With TASK on r2SCAN+rVV10 geometries, we obtain for 2H-phase MoTe₂ (P63/mmc) with 4.17% Ta-for-Mo substitution (dopant concentration 5.4×10²⁰ cm⁻³) (layered crystal in bulk form, neutral dopant superlattice, r2SCAN+rVV10 cell parameters of the undoped host, SOC excluded) (remark: not checked against measurements) a free-hole density normalized to the dopant density (p/N_dop) of 1.
Calculations on GaP (F-43m) with C on 6.25% of the P sites (1.5×10²¹ cm⁻³) (periodic array of neutral dopants, at the undoped r2SCAN lattice, no spin-orbit coupling) with HSE06 on r2SCAN geometries (remark: not checked against measurements) yield a free-hole density normalized to the dopant density (p/N_dop) of 1 and a theoretical band gap Eg of the undoped host of 2.263 eV.
With HSE06 on r2SCAN geometries, we obtain for AlSb (space group F-43m) doped with 5.4×10²⁰ cm⁻³ Be occupying 3.12% of the Al sublattice (periodic dopant array, charge state q = 0, cell fixed to the undoped r2SCAN+rVV10 lattice, no SOC) (remark: not checked against measurements) a free-hole density normalized to the dopant density (p/N_dop) of 1 and a theoretical band gap Eg of the undoped host of 1.739 eV.
Calculations on GaAlAs2 (P-4m2) with Be on 3.12% of the Al sites (3.4×10²⁰ cm⁻³) (ordered alloy, periodic array of neutral dopants, at the undoped r2SCAN lattice, no spin-orbit coupling) with TASK on r2SCAN geometries (remark: not checked against measurements) yield a free-hole density normalized to the dopant density (p/N_dop) of 1.
Calculations on CdTe (space group F-43m) doped with 9.0×10²⁰ cm⁻³ As occupying 6.25% of the Te sublattice (periodic dopant array, charge state q = 0, cell fixed to the undoped r2SCAN+rVV10 lattice, no SOC) with LAK on r2SCAN geometries (remark: not checked against measurements) yield a free-hole density normalized to the dopant density (p/N_dop) of 1.
Calculations on GaAlAs₂ (P-4m2) with a substitutional Zn concentration of 3.4×10²⁰/cm³ (3.12% of Al lattice sites) (ordered alloy, neutral dopants in a periodic supercell, undoped r2SCAN lattice parameters, without SOC) with TASK on r2SCAN geometries (remark: not checked against measurements) yield a free-hole density normalized to the dopant density (p/N_dop) of 1.
Calculations on C_N-doped cubic BN (F-43m) at 6.25% N-site occupancy (5.3×10^21 cm^-3) (neutral dopants in a periodic supercell, undoped r2SCAN lattice parameters, without SOC) with TASK on r2SCAN geometries (remark: not checked against measurements) yield a free-hole density normalized to the dopant density (p/N_dop) of 1.